First-principles data

When the (100) surface of MgHgZnTe3 [Imm2] (4.5 Å film) is calculated with HSE06@PBE, the calculated band gap is 2.5 eV.
We ran DFT (r2SCAN) on the neutral point defect V_{Ti} in B2 TiFe (32-atom cell, Ti-rich) (remark: doubtful: it includes the strain energy of another functional's geometry) and found that its defect formation energy is 4.5 eV.